the gas-phase reaction AlH2(NiPr2) → AlH2(NHiPr) + propene was studied in CCSD(T)//PBE0-D3(BJ) (remark: not checked against measurements), where its reaction enthalpy at 298 K equals 58.2 kJ mol⁻¹.
The reaction F(g) → F(surface) on F-adsorbed TiN(100) (θ = 2.8 F/nm², initially adsorbate-free surface) (simulation cell with a 0.71 nm² cross-section parallel to the surface) was studied in rev-vdW-DF2//r²SCAN+rVV10 (remark: not checked against measurements), where its average ΔE of reaction over the coverage range from zero to the present coverage equals -5.46 eV.
Within rev-vdW-DF2, cyclo[C(CH₃)(NCH₃)N(CH₃)Si](ads) → SiC(CH₃)(NCH₃)₂(ads) on Ru(101̄1) (remark: not checked against measurements; a pose with a barely broken bond is lower) is found to have a surface reaction energy ΔE, each adsorbate in its own cell of 0.65 eV.
Within RPBE//rev-vdW-DF2, SiF₄(ads) → SiF₃(ads) + F(ads) on Si-terminated C54-phase TiSi₂(111) (remark: not checked against measurements) is found to have a surface reaction energy ΔE, each adsorbate in its own cell of 0.07 eV.
Substitutional lithium on the zinc site complexed with substitutional silicon on the gallium site in monoclinic indium gallium zinc oxide (P2/m, monoclinic) (Ga and Zn ordered in rows, charge +1, spin 1/2, about C1 symmetry, nucleus: Ga with 4 O at 1.84 to 1.87 Å, 2.66 Å from the atom with the most spin) was studied in HSE06 (remark: the isotropic part lacks core polarization), where its isotropic hyperfine parameter a(⁶⁹Ga) equals -31.4 MHz and its axial hyperfine coupling constant b of ⁶⁹Ga (with A∥ = a + 2b) equals -0.22 MHz.
Within LAK + defect scattering theory, a missing yttrium atom in hexagonal Al₃Y (P6₃/mmc, hexagonal) (remark: not checked against measurements) is found to have a direction-averaged residual resistivity per atomic percent in the dilute limit of 30.7 μΩ cm per at.%.
A B atom (bonded to 3 F, and to O of the surface) of intact adsorbed BF3 on hydroxyl-terminated α-Al₂O₃(0001) at a bridging OH coverage of 15.3 nm⁻² (at a coverage of 0.73/nm²) was studied in PBEsol ΔSCF on r²SCAN+rVV10 geometries (remark: its lab check passed, but had no case like this), where its EB(B 1s) (adsorbate-free surface E_vac = 0, calibrated to one experimental line) equals 198.68 eV.
Within transition-state theory on r²SCAN-D4//PBE0-D3(BJ), the gas-phase reaction Hf(NEtMe)4 + NH3 → Hf(NH2)(NEtMe)3 + HNEtMe (remark: not checked against measurements; the barrier from the reactants' complex may be much higher) is found to have a log10 k_eff (s⁻¹) per molecule at 100 Pa co-reactant pressure and 200 °C of 1.2, a log10 k_eff (s⁻¹) per molecule at 100 Pa co-reactant pressure and 300 °C of 1.3 and a log10 k_eff (s⁻¹) per molecule at 100 Pa co-reactant pressure and 400 °C of 1.5.
wurtzite-structure GaN containing 8.33 at.% zinc and 4.17 at.% niobium relative to total cations (no applied stress, one SQS realization with cell contents Ga₄₂Zn₄Nb₂N₄₈) was studied in LDA (remark: the same calculation in r2SCAN+rVV10 missed its lab check), where its electronic dielectric constant in the basal plane equals 6.01 and its electronic contribution-only relative permittivity ε∞,33, 3 ∥ c equals 6.21.
Within r²SCAN + T-matrix and Boltzmann transport, a magnesium interstitial defect in bixbyite indium sesquioxide (Ia3̄, cubic) (q = +2, defect density 1×10²⁰ cm⁻³, without phonon-carrier scattering) (remark: this method missed its lab check on dopants that give free carriers; the defect's scattering is probably a little low) is found to have an average phonon-defect scattering rate at 0.5 THz of 0.021 ns⁻¹, an average phonon-defect scattering rate at 1 THz of 0.43 ns⁻¹, an average phonon-defect scattering rate at 1.5 THz of 3.1 ns⁻¹, an average phonon-defect scattering rate at 2 THz of 14 ns⁻¹, an average phonon-defect scattering rate at 3 THz of 99 ns⁻¹ and an average phonon-defect scattering rate at 4 THz of 110 ns⁻¹.
Thiophene adsorbed on amorphous Si₃N₄, surface groups: 4.3 NH₂/nm² + 4.3 NH/nm² (cell footprint 1.16 nm²) was studied in transition-state theory on r²SCAN+rVV10 (remark: not checked against measurements; one patch of a glass that a learned potential made; the slab has a lower form), where its activation energy for molecular desorption from the Arrhenius equation at 250 °C equals 0.44 eV, its base-10 logarithm of the Arrhenius A factor for non-dissociative desorption in s⁻¹ at 250 °C equals 15.7, its log10 of the rate coefficient for molecular desorption in s⁻¹ at 150 °C equals 10.4, its log10 of the rate coefficient for molecular desorption in s⁻¹ at 250 °C equals 11.4, its log10 of the rate coefficient for molecular desorption in s⁻¹ at 350 °C equals 12.1 and its log10 of the rate coefficient for molecular desorption in s⁻¹ at 450 °C equals 12.5.
Within LAK on r²SCAN geometries, an O atom (bonded to 2 Ga and 1 Zn; 3.90 Å from the defect) at interstitial H (charge -1; as a hydroxyl; nearest metals Zn at 2.4 Å, Zn at 2.5 Å, Zn at 2.6 Å, Zn at 2.8 Å and Ga at 2.8 Å) in amorphous oxide of Ga and Zn in the atomic ratio 2:1 (remark: such values missed their lab check; a learned potential made the glass; metals trap two of the electrons, and in HSE06 such forms are almost never as stable as charge +1; includes a lasting rearrangement of the glass) is found to have a C_Q(¹⁷O) of 4.55 MHz.
One impact of a neutral 8 eV He atom on W(100) without adsorbates (normal incidence, impact parameters 0.77 Å to top-layer W and 1.23 Å to W at depth 1.5 Å, slab at 0 K, depth measured from the topmost host atom, positive inward) was studied in r²SCAN molecular dynamics (remark: one trajectory, not a mean), where its ΔE_pot(t = 20.1 fs) equals 1.83 eV, its ΔE_pot(t = 23.9 fs) equals 1.23 eV, its ΔE_pot(t = 31.1 fs) equals 0.40 eV, its ΔE_pot(t = 37.9 fs) equals 0.22 eV, its ΔE_pot(t = 41.3 fs) equals 0.21 eV and its ΔE_pot(t = 48.1 fs) equals 0.17 eV.
Within PBEsol on r²SCAN+rVV10 geometries, tetragonal (P4mm) PbZr₀.₅Ti₀.₅O₃(001) sandwiched between IrO₂-terminated SrIrO₃(001) electrodes under short-circuit conditions (17 cation planes thick, ending in PbO, ordered alloy, cubic perovskite SrIrO3 strained to fit the film, abrupt single-domain model) (remark: not checked against measurements; sensitive to spin) is found to have an out-of-plane E-field in the film (negative if depolarizing) of -3.3 MV/cm.
Substitutional zinc on the zirconium site in zircon-type ZrSiO₄ was studied in r²SCAN with HSE06 band edges + a polaron self-interaction correction (remark: a charge may not be stable; the host's gap may be too narrow; the carriers probably lie mostly on the host's atoms), where its charge-state transition level (−2/−1) referenced to the VBM equals 1.49 eV and its charge-state transition level (−2/−1) under the CBM equals 4.96 eV.
Al₃Ti(110)-Al surface carrying an atomic N adlayer (1.4 nm² of surface per periodic cell) was studied in RPBE//rev-vdW-DF2 (remark: not checked against measurements; the surface itself rearranges; lies above a mixture of thinner and denser layers in rev-vdW-DF2), where its E_form per adsorbate (mean, 6.4 nm⁻², N₂(g) reference) equals -0.79 eV and its E_form per adsorbate (mean, 8.6 nm⁻², N₂(g) reference) equals -0.88 eV.
Within B2GP-PLYP-D3(BJ)//ωB97X-D3(BJ), the reaction CHBrI₂(g) + e⁻ → CHBrI⁻(g) + I(g) (remark: not checked against measurements) is found to have a thermochemical threshold Eth(0 K) of 0.20 eV.
Within HSE06, a tungsten interstitial defect in hafnon (hafnium orthosilicate) (at the lowest point of the migration energy curve) (remark: the supercell may bias an open shell's anisotropy; not checked against measurements) is found to have a lowest eigenvalue of the elastic dipole tensor in charge state +2, with the Fermi level at the VBM (positive for lattice expansion) of 14.0 eV, an elastic dipole P_mid (intermediate eigenvalue, positive for outward expansion of the crystal), charge +2, EF = VBM of 14.1 eV and a P_max(q = +2, EF = E_VBM), largest eigenvalue of the elastic dipole tensor (positive = expansion) of 27.3 eV.
a freestanding ZrO₂ membrane with (101) faces and 5 cation layers, derived from the tetragonal P42/nmc polymorph (Miller indices referred to a 3.6 × 3.6 × 5.2 Å cell, under +3% biaxial strain, clean surfaces) was studied in one-shot HSE06 on r²SCAN+rVV10 orbitals and geometries (remark: not checked against measurements; it may have no barrier to the lower form; only metastable; the k-mesh can miss a band edge), where its ionization energy averaged over both surfaces equals 7.67 eV, its electron affinity averaged over both surfaces equals 2.19 eV and its theoretical band gap Eg (counting any surface states) equals 5.5 eV.
A C atom (bonded to 3 H and N; one of 4 alike) of gaseous tetrakis(ethylmethylamido)titanium (Ti(NEtMe)4) (in the isolated-molecule limit) was studied in r²SCAN+rVV10, where its d_min(C–H) equals 1.09 Å, its distance from C to its farthest bonded H neighbor equals 1.10 Å and its internuclear distance of the carbon-nitrogen bond equals 1.45 Å.
Within a collision-limit estimate on r²SCAN-D4//PBE0-D3(BJ), the gas-phase reaction Zr(CF3)(NMe2)3 → Zr(CF3)(NMe2)2 + NMe2 (remark: not checked against measurements; a species has a lower, rearranged form) is found to have a maximum possible log10 k∞ at 200 °C, k∞ in s⁻¹ of -18.7, a maximum possible log10 k∞ at 300 °C, k∞ in s⁻¹ of -11.9 and a maximum possible log10 k∞ at 400 °C, k∞ in s⁻¹ of -7.2.
Within r²SCAN, an O atom (neighbours Ga at 1.83 Å (which has 4 O), Zn at 1.96 Å (4 O), Zn at 2.05 Å (4 O), In at 2.48 Å (6 O); 2.5 Å from the defect) at interstitial H (charge -1; as H on metal; nearest metals In at 1.8 Å, Zn at 1.9 Å, In at 2.3 Å, Ga at 2.5 Å and Zn at 3.4 Å) in amorphous phase of In-Ga-Zn-O with 5:1:3 cation stoichiometry (remark: such values missed their lab check; a learned potential made the glass; usually not the lowest form at this charge) is found to have a C_Q(¹⁷O) of 3.06 MHz and an electric field gradient asymmetry parameter of 0.29.
the gas-phase oxidative addition Ru(CH2CHCHCH2)(CO)2 + SiH4 → RuH(CH2CHCHCH2)(SiH3)(CO)2 was studied in ωB97M-V//ωB97X-D3(BJ) (remark: this method missed its lab check on activation energies; a far lower saddle may exist), where its relative enthalpy ΔH of the singlet TS in step 2 of 2 at 298 K (separated reactants as zero) equals -79.3 kJ mol⁻¹.
Within PBEsol, polar orthorhombic (Pca21) HfO2 with Si on 6.25% of the cation sites, with the dopants filling adjacent cation planes in turn, normal to the polar phase's c axis (stress-free, Hf30Si2O64 cell) (remark: not checked against measurements) is found to have a direction-averaged optical permittivity of 5.01.